With rev-vdW-DF2 with HSE06 band edges, we obtain for Cd incorporated on the Zn sublattice (Cd_Zn) in ordered Mg0.25Zn0.75Se (P-43m) (atomically ordered alloy, each species in equilibrium with its pure elemental phase) (remark: not checked against measurements) a formation energy with Fermi level in mid gap of 0.31 eV and a most stable charge with Fermi level in mid gap of 0.00 e.
Calculations on a potassium dopant on a zinc site in zinc blende ZnS (F-43m, #216) (using elemental reference phases for the atomic chemical potentials) with rev-vdW-DF2 with HSE06 band edges (remark: not converged with the cell's size; not checked against measurements) yield a formation energy with Fermi level in mid gap of 1.53 eV and a most stable charge with Fermi level in mid gap of -1 e.
With HSE06, we obtain for Ag incorporated on the Ga sublattice (Ag_Ga) in ordered Ga0.125Al0.875N (Cm) (atomically ordered alloy, each species in equilibrium with its pure elemental phase) (remark: not checked against measurements) a formation energy with Fermi level in mid gap of 5.64 eV, a most stable charge with Fermi level in mid gap of -2 e, a formation energy with Fermi level at valence band top (charge +1) of 5.74 eV, a formation energy with Fermi level at valence band top (charge 0) of 6.68 eV, a formation energy with Fermi level at valence band top (charge -1) of 8.41 eV and a formation energy with Fermi level at valence band top (charge -2) of 10.87 eV.
With rev-vdW-DF2 with HSE06 band edges, we obtain for Na at an interstitial site (Na_i) in ordered GeSe0.75S0.25 (P-1) (atomically ordered alloy, each species in equilibrium with its pure elemental phase) (remark: a lower state may be missing; not checked against measurements) a formation energy with Fermi level in mid gap of 0.29 eV and a most stable charge with Fermi level in mid gap of 1 e.